Relaxed structures from a DFT study of interstitial As at the Frank partial of interstitial type in Si (Fd-3m)

They can include metastable forms and reference structures, such as a clean host or a free molecule. Learned potentials proposed many of the starting structures, and made any amorphous part.

The defect in the dipole's cell (AsSi624, charge -1), relaxed in r2SCAN:
625
Lattice="20.0514 -20.3168 -0.0005 20.2121 20.3168 -0.0013 0 0 15.3992" pbc="T T T"
Si 25.352 -12.424 0.019
Si 18.657 -9.751 0.025
Si 14.131 -9.124 0.018
Si 20.905 -9.013 0.038
Si 29.974 4.356 0.045
Si 23.364 5.913 0.05
Si 29.996 6.706 0.015
Si 25.586 6.828 0.041
Si 18.804 9.022 0.031
Si 25.587 9.217 0.008
Si 21.051 9.776 0.013
Si 14.322 10.051 0.048
Si 14.321 12.4 0.012
Si 25.365 -10.087 0.051
Si 27.652 -9.574 0.092
Si 27.646 -7.203 0.101
Si 14.144 -6.74 0.05
Si 20.936 -6.659 0.07
Si 29.926 -6.68 0.124
Si 23.218 -5.982 0.08
Si 16.382 -5.882 0.067
Si 23.294 -3.598 0.108
Si 16.4 -3.505 0.112
Si 25.596 -2.905 0.111
Si 11.802 -2.799 0.122
Si 18.682 -2.732 0.113
Si 21.093 2.749 0.1
Si 28.019 2.867 0.091
Si 23.387 3.523 0.077
Si 16.474 3.6 0.126
Si 16.512 5.976 0.088
Si 9.784 6.537 0.124
Si 18.792 6.669 0.066
Si 12.052 7.111 0.108
Si 12.047 9.486 0.088
Si 29.927 -4.321 0.166
Si 25.797 -0.466 0.162
Si 18.75 -0.361 0.173
Si 21.037 0.373 0.158
Si 14.185 2.885 0.157
Si 9.762 4.145 0.173
Si 28.295 0.212 0.296
Si 14.187 0.469 0.271
Si 11.919 -0.293 0.427
Si 8.271 -1.327 1.476
Si 5.982 -1.129 1.602
Si 33.68 -1.082 1.719
Si 5.929 1.13 1.657
Si 33.76 1.186 1.702
Si 3.815 1.95 1.748
Si 37.755 1.987 1.741
Si 22.032 18.359 1.736
Si 19.693 -19.143 1.756
Si 8.492 -3.615 1.848
Si 35.786 -1.932 1.764
Si 31.524 1.531 1.755
Si 22.101 16.019 1.838
Si 19.877 19.162 1.757
Si 24.111 -16.072 1.877
Si 17.562 -15.987 1.865
Si 19.756 -15.204 1.872
Si 26.442 -13.274 1.942
Si 13.108 -13.138 1.899
Si 19.757 -12.872 1.908
Si 15.287 -12.19 1.91
Si 21.991 -12.152 1.923
Si 15.289 -9.838 1.938
Si 10.811 -9.525 1.912
Si 10.855 -7.154 1.901
Si 6.367 -4.739 1.85
Si 33.299 -4.719 1.888
Si 35.595 -4.237 1.874
Si 31.219 3.807 1.929
Si 6.358 4.722 1.902
Si 33.342 4.864 1.888
Si 28.828 7.306 1.933
Si 22.203 9.035 1.94
Si 28.877 9.669 1.922
Si 24.424 9.913 1.927
Si 17.692 12.16 1.911
Si 24.422 12.269 1.892
Si 19.926 12.89 1.895
Si 13.241 13.262 1.936
Si 26.601 13.257 1.876
Si 19.908 15.223 1.854
Si 28.745 -10.479 2.02
Si 22.015 -9.818 1.958
Si 24.29 -9.2 1.975
Si 17.517 -8.999 1.952
Si 31.01 -7.568 2.031
Si 24.316 -6.837 2.003
Si 17.535 -6.639 1.986
Si 26.598 -6.231 2.022
Si 12.983 -6.007 1.978
Si 19.799 -5.874 1.996
Si 26.639 -3.821 2.047
Si 12.974 -3.577 2.037
Si 19.844 -3.509 2.029
Si 22.14 -2.787 2.03
Si 15.24 -2.729 2.043
Si 24.535 2.743 2.013
Si 17.629 2.798 2.049
Si 19.924 3.526 2.022
Si 26.782 3.626 1.989
Si 19.94 5.892 1.992
Si 26.741 6.074 1.966
Si 13.123 6.181 2.034
Si 22.203 6.668 1.972
Si 15.401 6.819 2.01
Si 8.698 7.464 2.035
Si 15.414 9.184 1.974
Si 17.687 9.821 1.951
Si 10.967 10.384 2.023
Si 28.917 -3.21 2.102
Si 22.228 -0.408 2.062
Si 24.537 0.335 2.055
Si 17.596 0.422 2.102
Si 10.8 3.142 2.131
Si 13.085 3.78 2.073
Si 15.324 -0.338 2.166
Si 28.878 -0.781 2.427
Si 10.871 0.711 2.429
Si 8.807 -0.062 3.338
Si 30.866 0.093 3.432
Si 4.991 -1.908 3.549
Si 7.126 1.593 3.58
Si 34.711 1.975 3.635
Si 20.717 -18.344 3.691
Si 32.534 -1.562 3.666
Si 2.829 -1.154 3.656
Si 36.799 -1.136 3.691
Si 2.804 1.156 3.67
Si 36.838 1.179 3.703
Si 18.885 18.358 3.7
Si 20.828 -16.004 3.79
Si 23.045 -15.273 3.806
Si 16.482 -15.205 3.796
Si 23.079 -12.96 3.843
Si 16.445 -12.884 3.828
Si 18.656 -12.088 3.838
Si 11.959 -10.191 3.834
Si 7.559 -7.652 3.813
Si 9.703 -6.505 3.814
Si 5.157 -4.193 3.763
Si 9.719 -4.121 3.797
Si 32.245 -3.862 3.823
Si 7.443 3.87 3.823
Si 29.962 4.249 3.846
Si 34.53 4.266 3.796
Si 29.982 6.63 3.837
Si 32.129 7.766 3.821
Si 27.729 10.308 3.84
Si 21.04 12.118 3.824
Si 23.247 12.942 3.808
Si 16.606 12.959 3.839
Si 16.622 15.275 3.799
Si 23.201 15.261 3.769
Si 18.837 16.015 3.781
Si 25.359 -12.411 3.866
Si 25.377 -10.069 3.897
Si 18.659 -9.749 3.872
Si 27.663 -9.551 3.936
Si 14.124 -9.138 3.865
Si 20.907 -9.01 3.885
Si 27.662 -7.17 3.943
Si 14.141 -6.75 3.897
Si 20.934 -6.659 3.917
Si 23.213 -5.979 3.929
Si 16.379 -5.887 3.914
Si 27.921 2.842 3.943
Si 23.36 3.523 3.933
Si 23.353 5.911 3.902
Si 16.513 5.974 3.937
Si 18.793 6.667 3.915
Si 25.58 6.807 3.886
Si 18.804 9.021 3.879
Si 25.583 9.206 3.855
Si 12.053 9.471 3.935
Si 21.05 9.774 3.861
Si 14.326 10.047 3.897
Si 14.33 12.395 3.86
Si 29.93 -6.605 3.952
Si 29.943 -4.208 3.986
Si 23.261 -3.602 3.959
Si 16.398 -3.509 3.958
Si 25.547 -2.898 3.974
Si 11.801 -2.799 3.972
Si 18.681 -2.734 3.956
Si 18.752 -0.363 4.008
Si 21.041 0.372 3.981
Si 21.077 2.748 3.952
Si 14.188 2.883 4.005
Si 16.479 3.598 3.974
Si 9.76 4.142 4.022
Si 9.785 6.533 3.973
Si 12.055 7.1 3.957
Si 25.551 -0.469 4.068
Si 14.188 0.468 4.119
Si 27.811 0.286 4.22
Si 11.92 -0.294 4.275
Si 8.263 -1.325 5.325
Si 31.378 1.388 5.355
Si 5.972 -1.128 5.455
Si 5.918 1.13 5.511
Si 33.666 1.172 5.499
Si 19.742 -19.147 5.635
Si 35.816 -1.939 5.629
Si 33.715 -1.093 5.597
Si 3.801 1.949 5.603
Si 37.821 1.988 5.637
Si 22.043 18.356 5.6
Si 19.892 19.159 5.628
Si 24.11 -16.073 5.728
Si 17.569 -15.986 5.711
Si 19.76 -15.201 5.72
Si 13.09 -13.173 5.736
Si 10.855 -7.16 5.745
Si 6.363 -4.732 5.7
Si 33.32 -4.737 5.745
Si 35.61 -4.244 5.725
Si 8.489 -3.612 5.697
Si 31.2 3.691 5.72
Si 33.318 4.818 5.719
Si 24.416 12.275 5.737
Si 19.929 12.887 5.749
Si 26.594 13.266 5.725
Si 19.914 15.22 5.711
Si 22.106 16.017 5.694
Si 26.441 -13.274 5.789
Si 19.761 -12.871 5.757
Si 15.273 -12.21 5.753
Si 21.993 -12.152 5.771
Si 15.28 -9.854 5.784
Si 22.014 -9.818 5.806
Si 10.81 -9.534 5.755
Si 24.29 -9.201 5.823
Si 17.508 -9.009 5.799
Si 31.012 -7.567 5.842
Si 24.311 -6.839 5.849
Si 17.525 -6.649 5.834
Si 12.982 -6.01 5.824
Si 19.787 -5.883 5.844
Si 6.357 4.722 5.75
Si 19.937 5.892 5.844
Si 26.734 6.066 5.816
Si 22.199 6.668 5.826
Si 28.837 7.27 5.764
Si 22.199 9.036 5.791
Si 15.417 9.182 5.825
Si 28.883 9.645 5.757
Si 17.689 9.817 5.804
Si 24.417 9.919 5.769
Si 17.697 12.154 5.768
Si 13.249 13.249 5.788
Si 28.745 -10.479 5.862
Si 26.593 -6.233 5.867
Si 26.628 -3.823 5.888
Si 12.974 -3.579 5.885
Si 19.823 -3.52 5.879
Si 28.905 -3.186 5.926
Si 22.109 -2.797 5.884
Si 15.241 -2.73 5.891
Si 22.134 -0.417 5.931
Si 17.602 0.421 5.947
Si 24.497 2.742 5.878
Si 17.627 2.797 5.903
Si 19.922 3.526 5.88
Si 26.756 3.611 5.866
Si 13.087 3.776 5.922
Si 13.126 6.175 5.883
Si 15.402 6.816 5.859
Si 8.697 7.464 5.881
Si 10.967 10.384 5.852
Si 15.328 -0.338 6.012
Si 24.392 0.338 5.958
Si 10.801 3.14 5.98
Si 28.817 -0.724 6.214
Si 10.874 0.71 6.277
Si 8.81 -0.063 7.184
Si 30.828 0.119 7.177
Si 4.991 -1.909 7.408
Si 7.131 1.594 7.426
Si 32.473 -1.568 7.493
Si 2.829 -1.155 7.522
Si 2.81 1.155 7.541
Si 36.776 1.178 7.533
Si 34.628 1.959 7.451
Si 20.723 -18.348 7.575
Si 20.82 -16.007 7.644
Si 16.476 -15.215 7.636
Si 5.158 -4.194 7.618
Si 9.721 -4.12 7.643
Si 36.788 -1.137 7.565
Si 34.522 4.255 7.63
Si 23.203 15.258 7.626
Si 18.835 16.015 7.635
Si 18.876 18.36 7.566
Si 23.039 -15.278 7.656
Si 23.072 -12.967 7.694
Si 16.439 -12.893 7.67
Si 25.353 -12.422 7.714
Si 18.649 -12.097 7.683
Si 11.96 -10.194 7.677
Si 25.367 -10.085 7.744
Si 18.651 -9.757 7.719
Si 14.123 -9.141 7.71
Si 20.898 -9.021 7.733
Si 7.562 -7.652 7.651
Si 14.139 -6.752 7.745
Si 9.704 -6.503 7.657
Si 32.229 -3.877 7.66
Si 7.444 3.871 7.671
Si 29.986 4.207 7.667
Si 29.999 6.604 7.665
Si 25.572 6.835 7.723
Si 32.133 7.761 7.659
Si 18.803 9.022 7.735
Si 25.579 9.223 7.693
Si 21.05 9.776 7.715
Si 14.326 10.043 7.748
Si 27.734 10.308 7.672
Si 21.04 12.119 7.68
Si 14.331 12.389 7.715
Si 23.249 12.937 7.663
Si 16.605 12.958 7.692
Si 16.622 15.274 7.656
Si 27.654 -9.571 7.781
Si 27.646 -7.198 7.783
Si 20.92 -6.672 7.765
Si 29.924 -6.667 7.763
Si 23.197 -6 7.777
Si 16.375 -5.89 7.763
Si 29.936 -4.298 7.763
Si 23.235 -3.623 7.806
Si 16.392 -3.511 7.809
Si 25.519 -2.939 7.821
Si 11.804 -2.798 7.82
Si 18.671 -2.738 7.81
Si 21.076 2.749 7.815
Si 27.924 2.82 7.799
Si 23.365 3.526 7.811
Si 16.476 3.599 7.826
Si 23.353 5.916 7.758
Si 16.512 5.976 7.789
Si 9.785 6.533 7.82
Si 18.792 6.668 7.769
Si 12.055 7.101 7.8
Si 12.052 9.472 7.773
Si 25.48 -0.51 7.904
Si 18.729 -0.365 7.871
Si 21.006 0.373 7.86
Si 14.186 2.884 7.857
Si 9.761 4.142 7.87
Si 27.713 0.234 8.035
Si 14.192 0.469 7.968
Si 11.924 -0.293 8.123
Si 31.345 1.412 9.125
Si 8.275 -1.327 9.173
Si 5.987 -1.128 9.304
Si 33.621 1.165 9.339
Si 5.938 1.13 9.363
Si 19.676 -19.145 9.491
Si 6.369 -4.74 9.549
Si 8.494 -3.616 9.547
Si 35.746 -1.929 9.484
Si 33.624 -1.099 9.456
Si 3.825 1.949 9.457
Si 37.731 1.979 9.495
Si 22.101 16.018 9.547
Si 22.027 18.359 9.46
Si 19.87 19.161 9.495
Si 24.11 -16.072 9.578
Si 17.543 -15.995 9.564
Si 19.74 -15.214 9.571
Si 26.439 -13.276 9.639
Si 13.099 -13.16 9.577
Si 19.741 -12.885 9.607
Si 15.279 -12.206 9.597
Si 21.975 -12.172 9.621
Si 15.282 -9.849 9.631
Si 10.816 -9.524 9.597
Si 17.508 -9.01 9.647
Si 10.856 -7.153 9.59
Si 33.301 -4.736 9.595
Si 35.592 -4.24 9.573
Si 31.218 3.718 9.573
Si 6.357 4.721 9.6
Si 33.33 4.829 9.554
Si 26.735 6.116 9.642
Si 28.859 7.288 9.591
Si 22.202 9.038 9.643
Si 28.886 9.656 9.589
Si 24.425 9.912 9.623
Si 17.691 12.161 9.625
Si 24.423 12.268 9.59
Si 19.925 12.891 9.603
Si 13.239 13.247 9.636
Si 26.603 13.256 9.573
Si 19.908 15.224 9.567
Si 28.741 -10.487 9.71
Si 21.991 -9.843 9.655
Si 24.265 -9.24 9.671
Si 31.008 -7.591 9.679
Si 24.273 -6.889 9.697
Si 17.523 -6.649 9.683
Si 26.548 -6.31 9.713
Si 12.985 -6.006 9.673
Si 19.784 -5.887 9.694
Si 26.566 -3.929 9.724
Si 12.975 -3.576 9.735
Si 19.82 -3.522 9.73
Si 28.858 -3.428 9.686
Si 22.107 -2.806 9.74
Si 15.241 -2.729 9.744
Si 24.538 2.741 9.748
Si 19.916 3.528 9.735
Si 26.787 3.694 9.68
Si 19.938 5.893 9.697
Si 13.123 6.184 9.734
Si 22.2 6.673 9.68
Si 15.4 6.82 9.712
Si 8.695 7.459 9.729
Si 15.413 9.185 9.68
Si 17.686 9.822 9.658
Si 10.966 10.368 9.694
Si 28.691 -1.076 9.833
Si 22.142 -0.419 9.793
Si 24.412 0.321 9.829
Si 17.594 0.422 9.809
Si 17.623 2.798 9.755
Si 10.801 3.143 9.831
Si 13.085 3.782 9.773
Si 15.323 -0.337 9.868
Si 10.878 0.711 10.127
Si 30.581 -0.076 10.683
Si 8.818 -0.066 11.036
Si 5.003 -1.912 11.251
Si 32.333 -1.548 11.345
Si 7.142 1.594 11.28
Si 34.499 1.953 11.333
Si 20.721 -18.348 11.402
Si 2.844 -1.155 11.363
Si 36.718 -1.132 11.426
Si 2.81 1.155 11.377
Si 36.676 1.183 11.405
Si 18.825 18.369 11.423
Si 20.815 -16.009 11.491
Si 23.034 -15.282 11.506
Si 16.45 -15.222 11.491
Si 23.065 -12.973 11.544
Si 16.421 -12.898 11.526
Si 18.634 -12.107 11.535
Si 11.989 -10.13 11.527
Si 7.569 -7.663 11.502
Si 9.708 -6.509 11.509
Si 5.162 -4.198 11.465
Si 9.723 -4.124 11.494
Si 32.194 -3.876 11.504
Si 7.446 3.873 11.523
Si 34.487 4.256 11.491
Si 30.147 4.483 11.537
Si 30.08 6.793 11.515
Si 32.202 7.854 11.511
Si 25.589 9.21 11.55
Si 27.744 10.293 11.524
Si 21.042 12.119 11.529
Si 23.252 12.936 11.512
Si 16.594 12.972 11.546
Si 16.602 15.292 11.512
Si 23.206 15.256 11.474
Si 18.819 16.022 11.486
Si 25.347 -12.432 11.565
Si 25.357 -10.097 11.596
Si 18.638 -9.768 11.571
Si 27.645 -9.59 11.632
Si 14.148 -9.108 11.562
Si 20.883 -9.04 11.584
Si 27.634 -7.224 11.636
Si 14.151 -6.729 11.596
Si 20.901 -6.694 11.617
Si 29.92 -6.718 11.608
Si 23.173 -6.042 11.629
Si 16.387 -5.877 11.615
Si 29.919 -4.374 11.609
Si 28.118 3.312 11.6
Si 23.361 5.917 11.606
Si 16.511 5.976 11.64
Si 18.791 6.669 11.619
Si 25.588 6.818 11.585
Si 18.804 9.022 11.584
Si 12.046 9.484 11.632
Si 21.051 9.777 11.565
Si 14.321 10.053 11.602
Si 14.319 12.403 11.572
Si 23.209 -3.676 11.658
Si 16.402 -3.502 11.662
Si 25.483 -3.03 11.671
Si 11.803 -2.799 11.671
Si 18.683 -2.732 11.666
Si 18.743 -0.361 11.726
Si 21.025 0.375 11.722
Si 21.081 2.749 11.661
Si 14.184 2.886 11.708
Si 23.367 3.53 11.653
Si 16.474 3.6 11.678
Si 9.762 4.146 11.721
Si 9.784 6.537 11.672
Si 12.053 7.111 11.655
Si 25.436 -0.622 11.773
Si 14.189 0.47 11.822
Si 27.75 -0.482 11.903
Si 11.922 -0.293 11.977
Si 29.242 1.305 12.033
Si 8.277 -1.329 13.024
Si 5.988 -1.129 13.152
Si 5.933 1.129 13.208
Si 33.366 1.204 13.195
Si 19.695 -19.145 13.317
Si 35.625 -1.883 13.336
Si 33.464 -1.056 13.321
Si 3.819 1.95 13.299
Si 37.756 1.98 13.306
Si 22.04 18.356 13.293
Si 19.888 19.162 13.318
Si 24.11 -16.072 13.427
Si 17.542 -15.995 13.409
Si 19.737 -15.214 13.419
Si 10.857 -7.153 13.447
Si 6.371 -4.743 13.398
Si 35.563 -4.207 13.424
Si 8.495 -3.618 13.397
Si 33.37 4.902 13.446
Si 24.425 12.266 13.439
Si 19.925 12.892 13.448
Si 26.606 13.252 13.422
Si 19.907 15.225 13.41
Si 22.102 16.016 13.392
Si 26.439 -13.275 13.491
Si 13.113 -13.105 13.451
Si 19.738 -12.887 13.457
Si 15.293 -12.178 13.461
Si 21.971 -12.176 13.472
Si 15.291 -9.828 13.489
Si 21.987 -9.849 13.507
Si 10.819 -9.523 13.456
Si 24.258 -9.252 13.526
Si 17.518 -8.997 13.503
Si 17.533 -6.638 13.538
Si 12.986 -6.005 13.526
Si 19.795 -5.878 13.549
Si 33.274 -4.704 13.453
Si 31.079 1.632 13.487
Si 31.227 3.926 13.539
Si 6.357 4.722 13.451
Si 19.94 5.893 13.544
Si 26.75 6.104 13.522
Si 22.203 6.672 13.526
Si 28.866 7.296 13.462
Si 22.205 9.037 13.491
Si 15.413 9.185 13.527
Si 28.888 9.66 13.457
Si 17.686 9.821 13.504
Si 24.428 9.91 13.474
Si 17.692 12.16 13.468
Si 13.225 13.272 13.494
Si 28.74 -10.482 13.567
Si 30.996 -7.565 13.56
Si 24.266 -6.906 13.552
Si 26.538 -6.337 13.569
Si 26.56 -3.968 13.591
Si 12.975 -3.575 13.587
Si 28.857 -3.619 13.597
Si 19.838 -3.513 13.586
Si 22.131 -2.796 13.593
Si 15.242 -2.727 13.594
Si 22.191 -0.41 13.645
Si 24.57 2.742 13.554
Si 17.626 2.798 13.603
Si 19.92 3.528 13.581
Si 26.828 3.679 13.572
Si 13.084 3.784 13.623
Si 13.121 6.186 13.585
Si 15.399 6.82 13.561
Si 8.696 7.463 13.583
Si 10.961 10.387 13.562
As 29.007 -1.297 13.703
Si 15.325 -0.336 13.719
Si 24.483 0.329 13.699
Si 17.598 0.423 13.659
Si 10.8 3.144 13.681
Si 10.874 0.712 13.978
Si 8.813 -0.064 14.886
Si 5 -1.913 15.098
Si 7.136 1.594 15.127
Si 34.538 1.964 15.094
Si 20.722 -18.346 15.242
Si 2.84 -1.155 15.206
Si 36.749 -1.125 15.221
Si 2.81 1.155 15.221
Si 36.708 1.192 15.203
Si 18.846 18.368 15.234
Si 20.818 -16.007 15.338
Si 16.474 -15.214 15.35
Si 5.162 -4.199 15.312
Si 9.722 -4.122 15.346
Si 32.289 -1.473 15.293
Si 16.602 15.291 15.341
Si 23.206 15.256 15.321
Si 18.82 16.023 15.327
Si 23.037 -15.278 15.355
Si 23.07 -12.968 15.394
Si 16.438 -12.889 15.38
Si 18.649 -12.093 15.389
Si 11.967 -10.166 15.388
Si 7.566 -7.657 15.357
Si 9.707 -6.506 15.363
Si 32.193 -3.82 15.38
Si 30.685 0.355 15.359
Si 7.445 3.873 15.373
Si 34.519 4.259 15.354
Si 32.146 7.801 15.381
Si 27.74 10.303 15.383
Si 21.042 12.118 15.375
Si 23.253 12.935 15.36
Si 16.595 12.971 15.384
